Simulation summary

triclinic Ge4Se3S in P-1, Ga substitutional on Ge (GaGe), site 2i at 0.24 0.87 0.38
functional: DD-RSH-CAM
(+/0) level relative to the valence band maximum: 0.45 eV
donor ionization energy (+/0): 1.00 eV
acceptor ionization energy (0/-): 0.50 eV
(0/-) level's depth below the conduction band minimum: 0.95 eV

cuspidine-type Pr4Ga2O9, Mg substitutional on Ga (MgGa), site 4e at 0.15 0.19 0.62
functional: hybrid DFT (HSE06)
remark: 4f levels left out
(2+/+) level relative to the valence band maximum: 0.39 eV
(2+/+) level's depth below the conduction band minimum: 4.76 eV
(+/-) level relative to the valence band maximum: 0.97 eV
(+/-) level's depth below the conduction band minimum: 4.18 eV

rhombohedral La6WO12 in R-3, interstitial La (La_i)
functional: DD-RSH-CAM
(3+/2+) level relative to the valence band maximum: 3.55 eV
(3+/2+) level's depth below the conduction band minimum: 2.13 eV

Heusler YCu2In in Fm-3m, (111) surface, ending in Y over Cu
functional: DFT (r2SCAN)
E_vac − EF: 2.61 eV

orthorhombic La3CoO6 (110) surface in Cmc21, top layer O, then La, O and Co
functional: r²SCAN+U
local magnetic moment of the topmost Co atoms: 2.79 μB

chalcopyrite BeSiAs2, vacancy on the Be sublattice (VBe)
functional: r²SCAN with HSE06 band edges
number of singly occupied orbitals in the -1 charge state: 1
number of singly occupied orbitals in the -2 charge state: 0.00

IrPS in P213, Br on S's site
functional: hybrid DFT (HSE06)
(+/0) level relative to the valence band maximum: 2.35 eV
donor ionization energy (+/0): 0.36 eV
acceptor ionization energy (0/-): 2.69 eV
(0/-) level's depth below the conduction band minimum: 0.02 eV

Rb2NaHoF6 in I4/m, Ho on Na's site, in the growth that favours it most
functional: r²SCAN with HSE06 band edges
remark: further charges may be stable
defect formation energy at the valence band maximum (q = +2): -13.30 eV
defect formation energy at the valence band maximum (q = +1): -5.75 eV
defect formation energy at the valence band maximum (q = 0): 2.21 eV

cubic Mg6SnO8 in Fm-3m, Co substitutional on Sn (CoSn)
functional: r²SCAN with HSE06 band edges
remark: The perfect crystal gains by a distortion that a defect or a carrier set off in another calculation, so it is probably unstable at 0 K, and these numbers are for the undistorted form; Its formation energy is below zero at every Fermi level, so either the crystal takes up this defect in bulk, or a competing phase that would limit it isn't listed
emission linewidth at 300 K for electron capture by the 0 charge state: 0.64 eV

alpha-gallium nitride, Ca substitutional on Ga (CaGa)
functional: hybrid DFT (HSE06)
remark: further charges may be stable
emission linewidth at 300 K for electron capture by the 0 charge state: 0.46 eV

rhombohedral SrIr in R-3m
functional: r²SCAN+rVV10
formation enthalpy: -0.26 eV atom⁻¹

alpha-quartz silica in P3221, Li at an interstitial site adjacent to a Mg substitutional on Si (Li_i–Mg_Si)
functional: hybrid DFT (HSE06)
remark: the host may rearrange around Mg_Si–Li_i(+2); the host may rearrange around Mg_Si(+1); a lower state of Mg_Si(+1) may be missing
pair binding energy (positive means attraction) for p-type limit, EF = Ev: 0.03 eV

trigonal CaZn2Sb2 in P-3m1, H at an interstitial site (H_i)
functional: hybrid DFT (HSE06)
(+/-) level relative to the valence band maximum: 0.16 eV
(+/-) level's depth below the conduction band minimum: 0.34 eV

Ta6Zn7 in R-3m, (01-12) surface, ending in TaZn2 over Ta
functional: DFT (r2SCAN)
surface formation energy: 2.39 J m-2

tetragonal LaIr2B2C (110) surface in I4/mmm, top layer a half layer of Ir, then LaB2C
functional: DFT (r2SCAN)
mean in-plane tensile surface stress: 1.1 N/m

zircon-type ScPO4 in I41/amd, Zr on Sc's site
functional: r²SCAN with HSE06 band edges
(+/0) level relative to the valence band maximum: 5.55 eV
donor ionization energy (+/0): 1.14 eV

monoclinic Zn4(P2S6)3 in C2/m, vacancy on the S sublattice (VS), site 4i at 0.4 0 0.12
functional: r²SCAN+rVV10 with HSE06 band edges
remark: further charges may be stable; From another starting structure this defect rearranged the whole cell, so a lower form exists, its energies are upper limits, and its levels may be wrong
E_ZPL (hole capture, initial charge -1): 2.19 eV
Franck-Condon shift dFC for capture of a hole by a center of charge -1: 1.46 eV
mean phonon energy of the q → q + 1 hole-capture transition with q = -1: 13 meV
Huang–Rhys factor S (lower bound, hole capture, q = -1): 108.3
classical activation barrier to radiationless hole capture at a centre of charge -1: 0.09 eV
luminescence band maximum for radiative capture of a hole by the defect with charge -1: 0.73 eV

CdSc2Se4 in Fd-3m, Li on Cd's site, in the growth that favours it most
functional: r²SCAN+rVV10 with HSE06 band edges
defect formation energy at the valence band maximum (q = +1): 1.26 eV
defect formation energy at the valence band maximum (q = 0): 0.90 eV
defect formation energy at the valence band maximum (q = -1): 0.95 eV

La2CuGaSe5 in Cmc21, Mg on Ga's site, in the growth that favours it most
functional: r²SCAN+rVV10 with HSE06 band edges
remark: further charges may be stable
defect formation energy at the valence band maximum (q = -1): 1.06 eV

In4As3Te in I-42m, (001) surface, ending in 2 In over 2 As
functional: r²SCAN+rVV10
E_vac − EF: 4.58 eV

Ba2N in P-3m1
functional: r²SCAN+rVV10
minimum Ba–N interatomic distance: 2.74 Å

rhombohedral CdAl4As4Se in R3m, vacancy on the As sublattice (VAs), site 3a at 0 0 0.05
functional: hybrid DFT (HSE06)
remark: further charges may be stable
(3+/+) level relative to the valence band maximum: 0.41 eV
(3+/+) level's depth below the conduction band minimum: 1.83 eV
(+/0) level relative to the valence band maximum: 1.25 eV
donor ionization energy (+/0): 0.99 eV
acceptor ionization energy (0/-): 1.61 eV
(0/-) level's depth below the conduction band minimum: 0.63 eV

tetragonal Cu7Ag (001) surface in P4/mmm, top layer Ag, then Cu and, on the other side, top layer Cu, then Cu, Cu, Cu, Cu, Cu and Cu
functional: DFT (r2SCAN)
mean surface excess energy per unit area: 1.25 J m-2
mean direction-averaged surface stress (tensile positive): 1.6 N/m

In2Te in Cmcm, (001) surface, ending in In2Te over In2Te
functional: r²SCAN+rVV10
mean in-plane tensile surface stress: 0.7 N/m